First-principles data

We ran DFT-PBEsol on Cr2Cu2S6Sb (C2/m, #12) (parallel spins) and found that its largest on-site spin moment is 2.383 μ_B.
We ran PBEsol+DMFT on manganese(II) perrhenate (MnRe2O8) (P-3m1, #164) ((0001) in-plane biaxial strain of +0.5%) (remark: not the ground state) and found that its largest paramagnetic-state d-shell local moment at long times is 4.753 μ_B and its largest instantaneous d-shell magnetic moment is 4.780 μ_B.
When Ge7C3 (Cm) is calculated with DFT-PBEsol (remark: doubtful), the density of states within about 0.2 eV of the Fermi energy is 0.128 states/eV per atom.
We ran OFR2 on Cr5W4 (P-3m1) and found that its average volume per atom is 13 Å3/atom.